{"compound": "intermetallic YNi4Zn8", "space_group": "C2/m, monoclinic", "system": "Co_Ni defect, site fraction 1/8", "method": "HSE06", "DOS near E_F (about ±0.4 eV) [states/eV per atom]": 0.406}
{"compound": "intermetallic Zr2Al3", "space_group": "P4/m, tetragonal", "method": "HSE06", "calculated band gap [eV]": 0.00}